DFT results

the Zr$_2$CrZn(110) surface in P4/mmm (t$_{film}$ = 6.9 Å) was studied in r2SCAN+rVV10 (remark: doubtful: the reference from which the result counts may be unsound), where its surface energy equals 1.68 J m-2.
CaLaRh$_2$Sn$_4$ in P$\bar{1}$ was studied in r²SCAN, where its average volume per atom equals 23.1 Å^3/atom.
NbTaGe2Sb2 in P4mm was studied in r²SCAN, where its average volume per atom equals 19.1 Å^3/atom.
NaLiSeO4 in I-4 was studied in r²SCAN, where its ΔH$_f$ equals -1.53 eV atom⁻¹.
Within r²SCAN, the AgAl(100) surface in P4/nmm (t$_{film}$ = 5.7 Å) is found to have a DOS near E$_F$ (about ±0.2 eV) of 0.363 states/eV per atom.
Within r²SCAN, a neutral indium vacancy (site 2 of 2) in ordered Sc$_{0.625}$In$_{0.25}$Ga$_{0.125}$N in Cm (supercell size: 32 atoms) (remark: doubtful: the moment doesn't fit the electron count, so bands are partly filled on this k-mesh) is found to have a total magnetic moment per cell of 2.303 μ_B and a largest on-site spin moment of 0.326 μ_B.
Within PET-OMat-S (machine-learned potential), silicon substituting for gallium in ordered ZrPtGa$_{0.5}$Al$_{0.5}$ in P$\bar{6}$m2 (1 of 6 replaced) is found to have a substitution energy E$_{sub}$ of -0.05 eV.
Within optB88-vdW, a neutral chlorine interstitial in AlSCl in P2$_1$/m (supercell size: 48 atoms) (remark: doubtful) is found to have a calculated maximum gap around the Fermi energy of 3.421 eV and a calculated occupied-unoccupied gap of 0.000 eV.